DFT results

bare α-Al2O3(0001), C atom (in C2H6N; bonded to 3 H and N; one of 2 alike) of reacted Ta(NMe2)5 (split into C8H24N4Ta (on Al and O) and C2H6N (on Al)), coverage 0.73 per nm²
functional: PBEsol ΔSCF on r²SCAN+rVV10 geometries
remark: not checked against measurements; other products may be lower
core-level C 1s binding-energy shift (relative to C bonded to 3 H and N in gaseous Ta(NMe2)5): -0.56 eV

clean (001)-oriented C54 TiSi₂ surface, C atom (bonded to 2 C and F, and to Si of the surface) of intact adsorbed hexafluorobutadiene, adsorbed at a surface density of 0.64 × 10¹⁴ per cm²
functional: r²SCAN ΔSCF on r²SCAN+rVV10 geometries
remark: not checked against measurements; the thin slab distorts; the surface is metastable, as it has a lower form; at best metastable, as a reacted form is lower
core-level C 1s binding-energy shift (relative to C bonded to 2 C and F in gaseous C4F6, after adding the adsorbate-free surface's work function): -4.31 eV
initial-state part of the C 1s shift (relative to C bonded to 2 C and F in gaseous C4F6, after adding the adsorbate-free surface's work function): -0.40 eV
final-state (screening) part of the C 1s shift (relative to C bonded to 2 C and F in gaseous C4F6, after adding the adsorbate-free surface's work function): -3.91 eV

clean NiSi(010) (Pnma setting, b the shortest axis), C atom (bonded to 2 H, C and Ga; one of 2 alike) of intact adsorbed GaEt3, adsorbed at a surface density of 0.89 × 10¹⁴ per cm²
functional: PBEsol ΔSCF on r²SCAN+rVV10 geometries
remark: not checked against measurements; the thin slab distorts; the surface is metastable, as it has a lower form; partly dissociated, with a bond stretched by over 18%; at best metastable, as a reacted form is lower
core-level C 1s binding-energy shift (relative to C bonded to 2 H, C and Ga in gaseous GaEt3, after adding the adsorbate-free surface's work function): -1.35 eV

bare Mo(110), C atom (bonded to H and 2 C, and to 3 Mo of the surface) of intact adsorbed CoCp2, coverage 0.89 per nm²
functional: r²SCAN ΔSCF on r²SCAN+rVV10 geometries
remark: not checked against measurements; partly dissociated, with a bond stretched by over 18%
C 1s binding energy shift relative to C bonded to 4 H in gas-phase CH₄, with the work function of the adsorbate-free surface added: -1.84 eV
initial-state C 1s CLS vs C bonded to 4 H in CH₄(g), after adding Φ of the adsorbate-free surface: 2.52 eV
core-hole relaxation component of the carbon 1s binding energy shift relative to C bonded to 4 H in an isolated CH₄ molecule, vacuum-aligned by adding the work function of the adsorbate-free slab: -4.36 eV